DFT results

DFT (r2SCAN) gives Ca4Si2O7F2 (space group P21/c) a B_0 of 94 GPa.
DFT (r2SCAN) predicts that IrRhY2B2N2 (space group P-4m2, No. 115) has a B_0 of 212 GPa.
r²SCAN+rVV10 gives Ga2La5Te2 (space group Cmce, No. 64) a B_0 of 52 GPa.
DFT (r2SCAN) gives Zn3CuTi4 (space group P4/mmm, No. 123) a B_0 of 120 GPa.
DFT (r2SCAN) predicts that YFeRuGe2 (space group I-4m2) has a B_0 of 134 GPa.
DFT (r2SCAN) gives Sc4FePd3 (space group P4/mmm) a B_0 of 100 GPa.
DFT (r2SCAN) predicts that Ti10VBi5 (space group I422) has a B_0 of 95 GPa.
DFT (r2SCAN) gives Rh2ErSi2 (space group I4/mmm, No. 139) a B_0 of 171 GPa.